bixbyite diindium trioxide (Ia3̄, No. 206), C on the In site, In site symmetry C2, defect charge +1, C off-site (interstitial + vacancy type), excl. free-carrier scattering, N_def = 1e20 cm^-3 by PBEsol (partly with r²SCAN force constants) + T-matrix and Boltzmann transport (remark: the same calculation in r2SCAN missed its lab check on dopants that give free carriers; rough, as an atom is too loosely held to be harmonic) -> lattice thermal conductivity κL at 300 K in the mass-only approximation for defect scattering 12.2 W/(m K)
zinc-blende gallium monophosphide, Mo on the Ga site, q = +1, S = 2/2, without phonon–carrier scattering, n_def = 1×10²⁰ cm⁻³ by PBEsol (partly with r²SCAN force constants) + T-matrix and Boltzmann transport (remark: the same calculation in r2SCAN missed its lab check on dopants that give free carriers; the defect's scattering is probably a little low; leaves out scattering by the defect's spin or reorientation; from a small supercell, whose images affect the defect strongly) -> lattice contribution to thermal conductivity at 300 K including boundary scattering with Lb = 20 nm 6.61 W/(m K), lattice contribution to thermal conductivity at 300 K including boundary scattering with Lb = 100 nm 14.9 W/(m K), lattice contribution to thermal conductivity at 300 K including boundary scattering with Lb = 1000 nm 32.1 W/(m K)
beta-trisilicon tetranitride, O on the N site, 1 × 10²⁰ cm⁻³ defects of charge -1 at the N(2c) site on the C3 axis, excluding scattering by free carriers by HSE06 (partly with r²SCAN force constants) + T-matrix and Boltzmann transport (remark: the same calculation in r2SCAN missed its lab check on dopants that give free carriers; the defect's scattering is probably a little low; this method makes the pure crystal's conductivity far too high) -> phonon thermal conductivity normal to the c-axis at 300 K 84.9 W/(m K), κL ∥ c at 300 K 167 W/(m K)
wurtzite aluminium nitride, P on the Al site, charge state -2, off-center P, free-carrier scattering neglected, defect concentration 1×10²⁰ cm⁻³ by PBEsol (partly with r²SCAN force constants) + T-matrix and Boltzmann transport (remark: the same calculation in r2SCAN missed its lab check on dopants that give free carriers; the defect's scattering is probably a little low) -> phonon thermal conductivity normal to the c-axis at 300 K 81.3 W/(m K), κL ∥ c at 300 K 89.4 W/(m K)
BN (F-43m), Si on N's site, charge +2, 3 unpaired electrons, no free-carrier scattering, 1e20 defects/cm³ by PBEsol (partly with r²SCAN force constants) + T-matrix and Boltzmann transport (remark: the same calculation in r2SCAN missed its lab check on dopants that give free carriers; the defect's scattering is probably a little low; leaves out scattering by the defect's spin or reorientation; from a small supercell, whose images affect the defect strongly) -> phonon thermal conductivity at 300 K with defect-induced force-constant changes but no mass difference 486 W/(m K)
carbon (Fd3̄m, No. 227), Si interstitial, charge state -1, 1 unpaired electron, free-carrier scattering neglected by PBEsol (partly with r²SCAN force constants) + T-matrix and Boltzmann transport (remark: the same calculation in r2SCAN missed its lab check on dopants that give free carriers; leaves out scattering by the defect's spin or reorientation; rough, as it's largely extrapolated to long waves; from a small supercell, whose images affect the defect strongly) -> lattice part of the thermal conductivity at 300 K with 1 × 10²¹ defects per cm³ 154 W/(m K)
3C-carborundum, Ca on the Si site, defect charge +1, spin moment 3 μB, phonon-electron scattering not included by HSE06 (partly with r²SCAN force constants) + T-matrix and Boltzmann transport (remark: the same calculation in r2SCAN missed its lab check on dopants that give free carriers; the defect's scattering is probably a little low; leaves out scattering by the defect's spin or reorientation; may not be converged in the phonon mesh; rough, as it's largely extrapolated to long waves; from a small supercell, whose images affect the defect strongly) -> lattice part of the thermal conductivity at 300 K with 1 × 10²¹ defects per cm³ 41.4 W/(m K)
rutile tin(IV) oxide (P4₂/mnm, No. 136), Zr on the Sn site, defect charge q = 0, orientation-averaged by r²SCAN + T-matrix and Boltzmann transport (remark: this method missed its lab check) -> 300 K lattice thermal conductivity at a defect density of 1E17 cm-3 47.1 W/(m K), κ_lat(300 K) at a defect concentration of 1×10¹⁸ cm⁻³ 47.1 W/(m K), κ_lat(300 K) at a defect concentration of 1×10¹⁹ cm⁻³ 46.7 W/(m K), κ_latt(300 K) at a defect concentration of 1×10²⁰ cm⁻³ 43.7 W/(m K), lattice part of the thermal conductivity at 300 K with 1 × 10²¹ defects per cm³ 32.3 W/(m K)
α-gallium sesquioxide (R3̄c, No. 167), Hf on the Ga site, charge state +1, free-carrier scattering neglected, defect concentration 1 × 10²⁰ cm⁻³ by PBEsol (partly with r²SCAN force constants) + T-matrix and Boltzmann transport (remark: the same calculation in r2SCAN missed its lab check on dopants that give free carriers; the defect's scattering is probably a little low) -> phonon thermal conductivity normal to the c-axis at 300 K 12.7 W/(m K), κL ∥ c at 300 K 13.2 W/(m K)
IGZO (R3m, No. 160), La on the Ga site, ordered structure, neutral charge state, defect concentration 1×10²⁰ cm⁻³ by PBEsol (partly with r²SCAN force constants) + T-matrix and Boltzmann transport (remark: the same calculation in r2SCAN missed its lab check; the real, disordered material conducts heat much less well) -> phonon thermal conductivity normal to the c-axis at 300 K 18.8 W/(m K), κL ∥ c at 300 K 15.0 W/(m K)
zinc-blende aluminum monophosphide (F4̄3m, No. 216), Zn on the Al site, charge state -1, free-carrier scattering neglected, defect concentration 1 × 10²⁰ cm⁻³ by r²SCAN + T-matrix and Boltzmann transport (remark: this method missed its lab check on dopants that give free carriers) -> lattice thermal conductivity κL at 300 K in the mass-only approximation for defect scattering 67.2 W/(m K)
zinc-blende InP (F-43m), Se on P's site, charge +1, no free-carrier scattering, 1e20 defects/cm³ by PBEsol (partly with r²SCAN force constants) + T-matrix and Boltzmann transport (remark: the same calculation in r2SCAN missed its lab check on dopants that give free carriers; the defect's scattering is probably a little low) -> lattice contribution to thermal conductivity at 300 K including boundary scattering with Lb = 20 nm 4.05 W/(m K), lattice contribution to thermal conductivity at 300 K including boundary scattering with Lb = 100 nm 9.36 W/(m K), lattice contribution to thermal conductivity at 300 K including boundary scattering with Lb = 1000 nm 18.7 W/(m K)